We ran HSE06 hybrid DFT on a (11-20)-oriented film of Bi1 In2 Sb1 (t_film ≈ 7 Å, surface ∥ parent {110}_cubic) and found that its conduction band minimum below the vacuum level is 4.01 eV.
We ran r2SCAN meta-GGA on the S2 Sc1 Tl1 (11-20) surface [P63/mmc, hexagonal] (slab thickness = 5.7 Å) and found that its conduction band minimum below the vacuum level is 2.86 eV.
We ran DFT (PBE) on the α-PbO2-type GeO2 (1 0 0) surface (slab thickness = 8.7 Å) and found that its conduction band minimum below the vacuum level is 6.58 eV.
We ran r2SCAN meta-GGA on the Al4 As1 Sb3 (11-20) surface [R3m, rhombohedral] (slab thickness = 8.5 Å) and found that its conduction band minimum below the vacuum level is 4.09 eV.
We ran DFT (PBEsol) on the Mn1 O3 Se1 (1 0 0) surface [Pnma, orthorhombic] (slab thickness = 12.0 Å) (remark: not the ground state) and found that its conduction band minimum below the vacuum level is 4.47 eV.
When the cubic SrCl2 (1 1 0) surface (slab thickness = 12.2 Å) is calculated with r2SCAN meta-GGA, the conduction band minimum below the vacuum level is 1.14 eV.
When the Al3 Ga1 P1 Sb3 (0 1 0) surface [Cm, monoclinic] (slab thickness = 8.5 Å) is calculated with HSE06 hybrid DFT, the conduction band minimum below the vacuum level is 3.98 eV.
When the Al4 As2 P1 Sb1 (11-20) surface [R3m, rhombohedral] (slab thickness = 6.1 Å) is calculated with AM05, the conduction band minimum below the vacuum level is 4.88 eV.
We ran DFT (PBE) on the elpasolite Cs2KScCl6 (1 1 0) surface (slab thickness = 15.7 Å) and found that its conduction band minimum below the vacuum level is 2.72 eV.
When the Al2 O3 (0001) surface [P3121, trigonal] (slab thickness = 5.5 Å) is calculated with DFT (PBEsol), the conduction band minimum below the vacuum level is 3.39 eV. In experiments on Al2 O3 (phase not stated), the electron affinity is 1.92 eV.
When the β-ThCl4 (1 1 0) surface (slab thickness = 11.9 Å) is calculated with HSEsol, the conduction band minimum below the vacuum level is 3.82 eV.
We ran revTPSS on a free-standing 2D crystal of Cr2 Ge1 Sn1 Te6 (remark: doubtful) and found that its conduction band minimum below the vacuum level is 4.69 eV.